First-principles data

Ta3Nb5N8 (P-6m2), Mo substituting for Ta (site 1 of 2), 16.7% Mo
functional: HSE06
D(E) averaged from about 0.4 eV below to about 0.4 eV above EF: 0.151 states/eV per atom

rhombohedral Fe5Co3 (R-3m)
functional: r2SCAN+rVV10
D(E) averaged from about 0.4 eV below to about 0.4 eV above EF: 0.320 states/eV per atom
spin polarization near the Fermi level: -15.04 %
maximum local spin moment: 2.994 Bohr magnetons

L12 CrPt3 (Pm-3m), Ag substituting for Cr, 1 in 8
functional: r2SCAN+rVV10
D(E) averaged from about 0.4 eV below to about 0.4 eV above EF: 1.059 states/eV per atom
spin polarization near the Fermi level: 44.58 %
maximum local spin moment: 3.152 Bohr magnetons

CrSb3S8 (R-3m), neutral F interstitial, 24-atom cell
functional: LDA
D(E) averaged from about 0.4 eV below to about 0.4 eV above EF: 0.417 states/eV per atom

monoclinic Sc4As2SeS (P2/m)
functional: r2SCAN
D(E) averaged from about 0.4 eV below to about 0.4 eV above EF: 0.398 states/eV per atom

PtNi3 (P63/mmc), Mn substituting for Ni, 1 in 18
functional: PBEsol
D(E) averaged from about 0.4 eV below to about 0.4 eV above EF: 1.547 states/eV per atom
spin polarization near the Fermi level: -47.80 %
total magnetic moment per cell: 16.96 Bohr magnetons
maximum local spin moment: 3.166 Bohr magnetons

monoclinic SrLaIr (P2_1/m), Pt-on-Ir substitution, sublattice concentration 1/8
functional: r2SCAN
D(E) averaged from about 0.4 eV below to about 0.4 eV above EF: 0.569 states/eV per atom

tetragonal Zr4NbAu3 (P4/mmm)
functional: PBEsol
D(E) averaged from about 0.4 eV below to about 0.4 eV above EF: 1.099 states/eV per atom

monoclinic Ru3Pt4NiAl4 (Cm), Au-on-Pt substitution (next to 3 Al and 5 Ru), sublattice concentration 1/12
functional: HSE06
D(E) averaged from about 0.4 eV below to about 0.4 eV above EF: 0.464 states/eV per atom

WAl5 (C2/c), Mo substituting for W, 1 in 6
functional: SG4
D(E) averaged from about 0.4 eV below to about 0.4 eV above EF: 0.267 states/eV per atom

rhombohedral MgYCoCu3 (R3m)
functional: PBEsol
D(E) averaged from about 0.4 eV below to about 0.4 eV above EF: 0.668 states/eV per atom
MgYCu4–MgYCo4 mixing energy (F-43m endmembers as reference): 36.26 meV/atom

rhombohedral Hf6NbC7 (R-3m), neutral C vacancy (site 1 of 4), 42-atom supercell
functional: r2SCAN
D(E) averaged from about 0.4 eV below to about 0.4 eV above EF: 0.173 states/eV per atom

tetragonal PtAgCuAl9 (P4mm), Zn-on-Al substitution (site 9 of 9), sublattice concentration 1/36
functional: HSE06
D(E) averaged from about 0.4 eV below to about 0.4 eV above EF: 0.258 states/eV per atom

tetragonal Fe7Co (P4/mmm)
functional: rSCAN
D(E) averaged from about 0.4 eV below to about 0.4 eV above EF: 0.653 states/eV per atom
spin polarization near the Fermi level: -53.18 %
maximum local spin moment: 2.722 Bohr magnetons

tetragonal TaIr3Al2 (P4/mmm)
functional: optB86b-vdW
D(E) averaged from about 0.4 eV below to about 0.4 eV above EF: 0.303 states/eV per atom

monoclinic Fe6Co2PdNi3 (P2/m), Cu-on-Co substitution, sublattice concentration 1/4
functional: WC
D(E) averaged from about 0.4 eV below to about 0.4 eV above EF: 0.866 states/eV per atom
spin polarization near the Fermi level: -43.66 %
total magnetic moment per cell: 40.58 Bohr magnetons
maximum local spin moment: 2.643 Bohr magnetons